Simulation summary

vacant O site near the amorphous SiO2/monolayer MoS2 interface, 7.5 Å into the amorphous SiO2 from interface 1, at a site bonded to 2 Si | r2SCAN+rVV10 (remark: one site in one model; one charge is only metastable; the same calculation in HSE06 missed its lab check) | thermodynamic charge transition level ε(+1/0) relative to the valence band maximum of monolayer MoS2: -1.62 eV
near-interface Mo vacancy in the amorphous HfO2/monolayer MoS2 stack, 3.0 Å into the monolayer MoS2 from interface 1, at a site bonded to 6 S | HSE06+D3(BJ) (remark: one site in one model; includes a wider rearrangement of the stack; the carrier is trapped on other atoms nearby; not converged with the cell's size; this method missed its lab check) | thermodynamic charge transition level ε(+4/+3) relative to the valence band maximum of monolayer MoS2: 0.16 eV | E_C − ε(+4/+3) for monolayer MoS2: 1.96 eV | (+4/+3) charge transition level above the VBM of amorphous HfO2: 0.98 eV | (+4/+3) charge transition level below the CBM of amorphous HfO2: 4.57 eV | thermodynamic charge transition level ε(+3/+2) relative to the valence band maximum of monolayer MoS2: 0.76 eV | E_C − ε(+3/+2) for monolayer MoS2: 1.36 eV
an S vacancy with added NH near the interface of amorphous Al2O3 on monolayer MoS2, 1.5 Å into the monolayer MoS2 from interface 1 | TASK (remark: one site in one model; the passivant doesn't stay bonded at the defect; the same calculation in HSE06 missed its lab check) | thermodynamic charge transition level ε(+2/+1) relative to the valence band maximum of monolayer MoS2: 0.24 eV | thermodynamic charge transition level ε(+2/0) relative to the valence band maximum of monolayer MoS2: 0.15 eV | thermodynamic charge transition level ε(+1/0) relative to the valence band maximum of monolayer MoS2: 0.07 eV
V_S defect in the vicinity of the interface between hBN and the MoS2 monolayer, 1.5 Å into the monolayer MoS2 from interface 1 | HISS (remark: one site in one model; the defect moves or rebonds away from this site; includes a wider rearrangement of the stack; the same calculation in HSE06 missed its lab check) | thermodynamic charge transition level ε(+1/0) relative to the valence band maximum of monolayer MoS2: 0.11 eV